DFT results

Calculations on Pb₂Sn₂SeS₂Te (space group Pmmm, No. 47) with LDA (remark: doubtful: it includes the strain energy of another functional's geometry) yield an enthalpy of mixing ΔH_mix from the Pmmm end members Pb₂Sn₂Se₃Te and Pb₂Sn₂S₃Te of 11.50 meV/atom.
Calculations on Pb₂Sn₂Se₂STe (space group Pmmm, No. 47) with mBEEF (remark: doubtful: the cell and its end members may not have kept one structure) yield an enthalpy of mixing ΔH_mix from the Pmmm end members Pb₂Sn₂Se₃Te and Pb₂Sn₂S₃Te of 3.061 meV/atom.